Simulation summary

orthorhombic Nd-Zn-Sn compound Nd2Zn5Sn(001) (space group Cmcm), terminated by half a layer of NdZnSn, with Zn beneath
functional: r²SCAN
work function Φ: 3.6 eV

monoclinic hafnium titanium palladium arsenide (Hf2TiPd4As4) (space group Pm), (001) surface, Hf-terminated, with As, Pd, Pd, As, Hf and Ti beneath
functional: r²SCAN
work function Φ: 3.9 eV

tetragonal barium bismuth oxide (Ba3Bi2O7) (space group I4/mmm), (103) surface, O-terminated, with BiO beneath
functional: r²SCAN
work function Φ: 5.1 eV

rhombohedral Sc8C3N(01-15) (space group R-3m), terminated by 2 Sc, with 2 C beneath
functional: r²SCAN
work function Φ: 3.4 eV

tetragonal manganese ruthenium oxide (MnRuO4) (space group I4_1md), (100) surface, O-terminated, with MnRuO2 beneath
functional: r²SCAN
work function Φ: 6.3 eV

tetragonal Mg-Zn compound Mg5Zn(001) (space group P4/mmm), Mg-terminated, with Zn beneath
functional: r²SCAN
work function Φ: 3.5 eV

Ti3O5 (space group C2/m), (100) surface, ending in 2 O over 2 Ti
functional: r²SCAN
work function Φ: 4.2 eV

Ta4W3Fe (space group Pmmm), (001) surface, ending in TaFe over TaW
functional: r²SCAN
work function Φ: 4.5 eV

tetragonal calcium platinum germanide (CaPt2Ge2) (space group P4/nmm), (001) surface, Ge-terminated, with 2 Pt beneath
functional: r²SCAN
work function Φ: 4.5 eV

hexagonal Yb-Cu-Pb compound YbCuPb(0001) (space group P6_3/mmc), terminated by half a layer of Yb, with CuPb beneath
functional: r²SCAN
work function Φ: 2.7 eV

NbW5 (space group Cmmm), (110) surface, ending in Nb over W
functional: r²SCAN
work function Φ: 3.6 eV

tetragonal lanthanum nickel gallium antimonide (La2Ni4GaSb3) (space group P-4m2), (001) surface, La-terminated, with Sb beneath
functional: r²SCAN
work function Φ: 2.1 eV

orthorhombic La-Zn-Ga-Al compound LaZn2GaAl(011) (space group Imm2), terminated by half a layer of La, with Zn beneath
functional: r²SCAN
work function Φ: 3.0 eV

tetragonal Y-Sc-Al compound Y3ScAl4(101) (space group P4/mmm), Y-terminated, with Y beneath
functional: r²SCAN
work function Φ: 3.2 eV

hexagonal Th-Co-Sn compound ThCoSn(0001) (space group P-62m), Co2Sn3-terminated, with Th3Co beneath
functional: r²SCAN
work function Φ: 4.7 eV

cubic strontium ytterbium rhenium oxide (Sr2YbReO6) (space group Fm-3m), (311) surface, O-terminated, with SrO2 beneath
functional: r²SCAN
work function Φ: 3.8 eV